compound	symmetry	system	method	remark	result
adsorbate-free Al(111)	-	surface Al atom (bonded to 6 Al, and to F of the adsorbate; 0.4 Å above the adsorbate-free surface's top heavy atom; one of 2 alike) beside reacted F2 (split into 2 × F (on Al)), surface coverage 0.91 nm⁻²	r2SCAN ΔSCF on r2SCAN+rVV10 geometries	its lab check passed, but had no case like this; other products may be lower	core-level Al 2p3/2 binding energy (from the Fermi level, calibrated to one measured line) 72.91 eV; core-level Al 2p3/2 binding-energy shift (relative to the substrate's own line) 0.26 eV; initial-state part of the Al 2p3/2 shift (relative to the substrate's own line) -0.01 eV; final-state (screening) part of the Al 2p3/2 shift (relative to the substrate's own line) 0.27 eV
orthorhombic Ni2Si	Pnma	vacancy-mediated In diffusion, substitutional on the Ni site, paired with a Ni vacancy, b < a < c setting	r2SCAN	not checked against measurements; activation energies built on it missed their lab check	migration barrier (along [100]) 1.46 eV; upper bound on the migration barrier (within the (001) plane) 1.48 eV; upper bound on the migration barrier (in all three dimensions) 1.72 eV; top of the highest hop in which the guest moves (above the lowest guest-vacancy pair) 1.09 eV
ZrSSe (Se-Zr-S from the bottom) on ZrS2 bilayer in AbC BcA stacking	-	site order bottom to top, uppercase = anion, coherently strained layers	HSE06-D3(BJ) on r2SCAN+rVV10 geometries	not checked against measurements	electrostatic potential step (vacuum above minus below) 64.6 mV
AlClI–Cl bond-breaking step AlCl2I* → AlClI* + Cl* on Al-terminated D023-ZrAl3(110)	-	-	harmonic transition-state theory on rev-vdW-DF2	this method missed its lab check on barriers	log10 of the forward rate constant in s⁻¹ (200 °C) 11.7; log10 of the forward rate constant in s⁻¹ (300 °C) 11.9; log10 of the forward rate constant in s⁻¹ (400 °C) 12.0; log10 of the backward rate constant in s⁻¹ (300 °C, per site at unit coverages) 11.0; log10 of the reaction probability per collision from the gas (300 °C) 0.0
cubic LiF	Fm-3m	under [111] uniaxial tensile stress	RPBE	the same calculation in r2SCAN missed its lab check; in r2SCAN an instability sets in before the peak	ideal tensile strength (first peak of the true stress) 29.9 GPa
amorphous Ga-Zn oxide (Ga:Zn = 1:1)	-	O atom (bonded to 1 Ga and 2 Zn; 3.58 Å from the defect) at an O vacancy (charge 0; the missing O was bonded to 2 Ga and 1 Zn; nearest metals Ga at 1.7 Å, Zn at 1.9 Å, Ga at 2.9 Å, Ga at 3.0 Å and Ga at 3.6 Å)	LAK on r2SCAN geometries	such values missed their lab check; a learned potential made the glass; includes a lasting rearrangement of the glass	quadrupole coupling C_Q of ¹⁷O 4.76 MHz
amorphous Nb2O5	-	reaction Nb-O + NH3 → Nb-NH2 + H-O of one molecule with one Nb-O bond, at one 2.05 Å bond picked as typical, with the attacked Nb bonded to 7 O, and the leaving O to 2 Nb at an angle of 110° to the bond	r2SCAN on r2SCAN+rVV10 geometries	barely checked against measurements; a learned potential made the glass; other bonds change too; probably about 0.2 eV too low, to judge by coupled cluster on molecules; the search is unsure in glasses with a metal; includes the molecule's move from another atom, where it may react more easily; the attacked bond doesn't fully break	activation barrier (from the molecule's lowest state beside the bond) 2.09 eV
Si2N2O layer on the (001) surface of silicon	-	Si atom (bonded to 1 O at 1.66 Å and 3 Si at 2.41 to 2.47 Å; 1.4 Å from the defect's centre; 0.6 Å into the Si from the interface) at an O vacancy (charge 0; 0.1 Å into the Si from the interface) in a stack	r2SCAN ΔSCF on HSE06 geometries	atoms' shifts narrowly missed their lab check; one small model of the interface; the frozen core made Si's shifts 12% too large in test molecules	core-level Si 2p binding-energy shift (relative to the same atom without the defect) -0.57 eV
amorphous SiO2 with 4.1 F per nm²	-	O atom (bonded to H and P; donating an H bond to F) of intact adsorbed BuPO3H2, coverage 0.69 per nm²	r2SCAN+rVV10	one small patch, and a learned potential made the glass; the surface is metastable, as it has a lower form	bond length O-H 0.97 Å; bond length O-P 1.56 Å; hydrogen-bond length from H to its acceptor (donated to F) 1.72 Å; height above the adsorbate-free surface's top heavy atom -1.3 Å
hexagonal VN	P-6m2	vacancy-mediated Ag diffusion, substitutional on the V site, paired with a V vacancy, chemical potentials limited by the elemental phases or spontaneous vacancy formation, competing compounds neglected	r2SCAN	this method missed its lab check; a structure wasn't relaxed in its final electronic state; diffusion in real samples may be far faster	activation energy of diffusion with equilibrium vacancies (V-rich) 6.80 eV; activation energy of diffusion with equilibrium vacancies (N-rich) 4.09 eV
Hf_Ti-doped cubic SrTiO3 (Pm-3m) at 6.25% Ti-site occupancy (1.0×10^21 cm^-3)	-	periodically repeated neutral dopants, lattice constants fixed at the undoped r2SCAN values, no SOC	HSE06 on r2SCAN geometries	not checked against measurements; forms that distort the whole host were lower	shift on doping of the lowest level into which the conduction band edge splits 0.046 eV; spectral weight of the lowest level into which the conduction band edge splits 88 %; shift on doping of the second-lowest level into which the conduction band edge splits 0.298 eV; spectral weight of the second-lowest level into which the conduction band edge splits 10 %
wurtzite GaN	P63mc	Mn on Ga's site next to Sn on Ga's site, charge +1, spin 2, about C1 symmetry, nucleus: Ga with 4 N at 1.94 to 1.95 Å, 3.12 Å from the atom with the most spin, mean of 2 alike	HSE06	the isotropic part lacks core polarization	principal ⁶⁹Ga hyperfine value (smallest in size) 12.5 MHz; principal ⁶⁹Ga hyperfine value (middle in size) 13.4 MHz; principal ⁶⁹Ga hyperfine value (largest in size) 15.8 MHz